Calculated properties

r2SCAN+rVV10 run on TlScGeCl6 [P312] finished: Cl NQCC (absolute value) = 12.7 MHz, highest Cl NQR frequency = 6.50 MHz
r²SCAN run on Mg4Pd2Sr [P42/mnm] finished: Mg NQCC (absolute value) = 6.61 MHz, highest Mg NQR frequency = 1.91 MHz, electric field gradient V_zz at Pd = 5.43 ×10²¹ V/m², asymmetry parameter η of the Pd EFG tensor = 0.76, Pd NQCC (absolute value) = 86.7 MHz, highest Pd NQR frequency = 23.8 MHz